{"formula": "Ca8In", "sg": "I4/mmm", "xc": "DFT (r2SCAN)", "ρλ along the worst axis [×10⁻¹⁶ Ω m²]": 27.8}
{"formula": "Mg4Pt2GaSi", "sg": "P-6m2", "xc": "DFT (r2SCAN)", "unscreened free-electron (Drude) plasma energy [eV]": 4.93, "lowest bare plasma energy over all polarisations [eV]": 1.14, "lowest plasmon energy [eV]": 15.31, "α_s (opaque sample) [%]": 46, "daylight transmittance of a 10 nm film [%]": 30, "bandwidth of hyperbolic dispersion [eV]": 0.33}
{"formula": "ordered Ba0.5Sr0.5PtSn2", "sg": "Amm2", "xc": "DFT (r2SCAN)", "reflectivity at 450 nm [%]": 44, "reflectivity at 550 nm [%]": 43, "reflectivity at 633 nm [%]": 44, "reflectivity at 650 nm [%]": 44}
{"formula": "KTlPuBr6", "sg": "P-31c", "xc": "r2SCAN+U", "mean Bader charge on potassium atoms [e]": 0.86, "mean Bader charge on thallium atoms [e]": 0.75, "mean Bader charge on plutonium atoms [e]": 2.11, "mean Bader charge on bromine atoms [e]": -0.62}
{"formula": "PdPtGe2", "sg": "Pmc21", "xc": "DFT (r2SCAN)", "calculated E_g (with SOC) [eV]": 0.00}
{"formula": "La2AuAl3", "sg": "P63/mmc", "xc": "DFT (r2SCAN)", "formation energy from the elements [eV/atom]": -0.64}
{"formula": "LuBi2O4I", "sg": "P4/mmm", "xc": "r2SCAN shifted to the HSE06 gap", "calculated E_onset − E_g [eV]": 0.56, "photon energy hν at the 10 per micron onset of direct absorption [eV]": 3.60, "α_direct at λ = 589 nm [per μm]": 0.00, "photovoltaic efficiency limit of a 0.5 μm film from direct optical transitions [%]": 5.6}
{"formula": "Y5SiTe5", "sg": "C2/m", "xc": "r2SCAN+rVV10", "Y 4d electron count per atom (filled states)": 2.0, "Si 3p electron count per atom (filled states)": 3.3, "Si 3p-band center vs. E_F (occupied states) [eV]": -1.90, "Te 5s electron count per atom (filled states)": 1.7, "Te 5s-band center vs. E_F (occupied states) [eV]": -11.91, "Te 5p electron count per atom (filled states)": 4.6}
{"formula": "Sr2Ir3PdSi4", "sg": "P-4m2", "xc": "DFT (r2SCAN)", "stiffness coefficient c11 [GPa]": 178, "stiffness coefficient c12 [GPa]": 113, "stiffness coefficient c13 [GPa]": 120, "stiffness coefficient c33 [GPa]": 178, "stiffness coefficient c44 [GPa]": 61.5, "stiffness coefficient c66 [GPa]": 18.0}
{"formula": "ordered CaPt2Sn0.5Ge1.5", "sg": "P-4m2", "xc": "DFT (r2SCAN)", "reflectivity at 450 nm [%]": 45, "reflectivity at 550 nm [%]": 61, "reflectivity at 633 nm [%]": 65, "reflectivity at 650 nm [%]": 66}
{"formula": "TiCuGaSi", "sg": "P4/nmm", "xc": "DFT (r2SCAN)", "abs. cross section per particle volume (small sphere in water, 400–700 nm) [μm²/μm³]": 13, "abs. cross section per particle volume (small sphere in water, 700–1350 nm) [μm²/μm³]": 6.8}
{"formula": "BaPoS3", "sg": "Pnma", "xc": "r2SCAN+rVV10", "average Bader volume of Ba [Å³]": 28.0, "average Bader volume of Po [Å³]": 22.2, "average Bader volume of S [Å³]": 30.6}
{"formula": "ThPuBr6", "sg": "R-3", "xc": "hybrid DFT (HSE06)", "calculated smallest direct gap [eV]": 1.30}
{"formula": "Ta3Ga7", "sg": "C2/m", "xc": "DFT (r2SCAN)", "Ta 5d electron count per atom (filled states)": 4.3, "Ta 5d-band center vs. E_F (occupied states) [eV]": -2.91, "Ga 4s electron count per atom (filled states)": 1.0, "Ga 4s-band center vs. E_F (occupied states) [eV]": -7.40, "Ga 4p electron count per atom (filled states)": 2.1, "Ga 4p-band center vs. E_F (occupied states) [eV]": -4.72}
{"formula": "U2CoC2H", "sg": "Immm", "xc": "DFT (r2SCAN)", "mean Bader charge on uranium atoms [e]": 1.81, "mean Bader charge on cobalt atoms [e]": 0.07, "mean Bader charge on carbon atoms [e]": -1.62, "mean Bader charge on hydrogen atoms [e]": -0.44}
{"formula": "YGa", "sg": "Cmcm", "xc": "DFT (r2SCAN)", "density of states at the Fermi energy [per eV per atom]": 0.53}